DFT results

At the r2SCAN level, a Ga atom (bonded to 4 O; 3.00 Å from the defect) at an O vacancy holding one H (charge -1; as H on metal; the missing O was bonded to 3 Ga; nearest metals Ga at 1.9 Å, Ga at 1.9 Å, Ga at 2.0 Å, Ga at 2.6 Å and Ga at 3.2 Å) in amorphous Ga2O3 (a-Ga2O3) (remark: such values missed their lab check; a learned potential made the glass; metals trap two of the electrons) shows a C_Q(⁷¹Ga) of 18.4 MHz and an EFG tensor asymmetry of 0.01. At the RPBE//r2SCAN+rVV10 level, the reaction OH(surface) + 1/2 F2(g) → F(surface) + 1/2 O2(g) + 1/2 H2(g) on restructured, hydroxylated tetragonal-phase SrTiO3(001) slab, SrO-terminated, with OH bridging pairs of Sr and lattice OH, 1.7 OH per square nanometre swapped for F (1.21 nm² surface cell) (remark: not checked against measurements) shows a mean ΔE_rxn from zero up to this coverage of -1.15 eV. According to r2SCAN, a Zn atom (bonded to 4 O; 3.45 Å from the defect) at interstitial H (charge +1; as a hydroxyl; nearest metals Zn at 2.3 Å, Zn at 2.5 Å, Ga at 2.6 Å, Zn at 2.8 Å and Zn at 2.9 Å) in amorphous Ga-Zn oxide (Ga:Zn = 1:2) (remark: not checked against measurements; a learned potential made the glass; without the cell's charged background, about 0.2 eV higher per unit of positive charge; with the core hole its sign may differ) has an initial-state ΔBE(Zn 1s) vs. the Zn mean in the defect-free film of 0.19 eV and a ΔEB(Zn 1s, initial state) with respect to the same site in the defect-free cell of 0.10 eV. According to DD-RSH-CAM, Mo incorporated on the Ti sublattice (Mo_Ti) in anatase TiO2 has an emission bandwidth at 300 K for hole capture by a center of charge +1 of 0.74 eV. According to harmonic transition-state theory on rev-vdW-DF2, CH3OH(a) → CH3O(a) + H(a) on Ru(0001) precovered with 1.3 hexafluoroacetylacetonato ligands/nm² (1.59 nm² cell, hfac: hexafluoroacetylacetonate) (remark: this method missed its lab check on clean surfaces' barriers; the barrier may be too high, as the path starts above the reactants' lowest state) has a log10 of the forward rate constant in s⁻¹ at 200 °C of 3.5, a log10 of the forward rate constant in s⁻¹ at 300 °C of 5.3, a log10 of the forward rate constant in s⁻¹ at 400 °C of 6.6 and a log10 of the reverse rate constant in s⁻¹ at 300 °C, per site at unit coverages of 0.1. At the RPBE//rev-vdW-DF2 level, the formation of MoP(PF3)3* and PF3* from MoP(PF3)4* on the Mo/N-terminated (001) facet of β-phase Mo2N (remark: this method puts whole depositions too far uphill; a pose with a barely broken bond is lower) shows an energy change of the surface reaction, each species adsorbed on its own of -1.43 eV. At the ωB97M-V/SMD//B3LYP-D4 level, OH⁻-mediated Ge–Si bond scission in the SiGe model cluster Ge(SiH3)(OH)2-SiH3 in water (extra explicit waters: 2, etchant: 1 M, mechanism: associative) (remark: this method missed its lab check; the change with temperature is unreliable; ωB97M-V's barriers for Ge and SiGe are far above those from measured etch rates) shows a Gibbs free energy barrier at 80 °C (largest rise from the reactants or any preceding minimum) of 73.4 kJ/mol and a log10 of the pseudo-first-order Eyring rate constant per bond in s⁻¹ at 80 °C and 1 mol/L etchant of 2.0. According to transition-state theory with Eckart tunneling on PW6B95-D3(BJ)//ωB97X-D3(BJ) (ωB97X-V for some structures), the insertion channel of the gas-phase SiF2 + W(CH3)6 reaction leading to W(SiF2CH3)(CH3)5 (remark: the same calculation in ωB97M-V missed its lab check on rates; overstated, as the saddle lies below the reactants; may be far slower at low pressure) has a log10 of the high-pressure-limit rate constant (cm³ molecule⁻¹ s⁻¹) at 100 °C of -14.5, a log10 of the high-pressure-limit rate constant (cm³ molecule⁻¹ s⁻¹) at 200 °C of -14.6, a log10 of the high-pressure-limit rate constant (cm³ molecule⁻¹ s⁻¹) at 300 °C of -14.6 and a log10 of the high-pressure-limit rate constant (cm³ molecule⁻¹ s⁻¹) at 400 °C of -14.6.